First-principles data

| Compound | Space group | Case | Theory | Result |
|---|---|---|---|---|
| CaMgH4 | P21/m | - | DFT-LDA | computed widest gap near the Fermi level 1.715 eV; computed gap between filled and empty levels 1.715 eV |
| zirconium orthogermanate (100) | I-4m2 | slab thickness = 3.9 Å | DFT (PBE) | mean distance to the nearest neighbour 1.884 Å; distance between the film's outermost nuclei 3.119 Å; shortest distance between two atoms 1.826 Å |
| GeSiO4 | Cmmm | (010) surface, 6.1 Å film | HSE06@PBE | computed smallest direct gap 4.232 eV |
| hafnium(IV) selenide | - | 2D slab | r2SCAN meta-GGA | ionization potential 6.66 eV |